Computed values

compound, symmetry, system, theory, calculated bandgap [eV], measured
MgCdZnTe₃, P6₃mc, -, r2SCAN+rVV10, 1.51, -
K₂Li₂TiSe₄, C222, +0.75% shear strain between [100] and [001], DFT (r2SCAN), 2.06, -
Hf₅Pd, P4/mmm, -, PBEsol+SOC, 0.00, -
MnFe₂Co₃, P4/mmm, +1.2% biaxial strain in the (110) plane, HISS, 0.00, -
MgV₂Rh₃, P4/mmm, on the lattice of MgTi2Rh3, DFT (r2SCAN), 0.00, -
Al2Se3, Imm2, -, mTASK, 3.25, Al2Se3 (α): band gap = 3.1 eV
Ge₂Si, I4̄m2, -, hybrid DFT (HSE06), 1.05, -
MgCdZn₃Se₅, R3m, on the lattice of MgCdZn3S5, DD-RSH-CAM, 3.13, -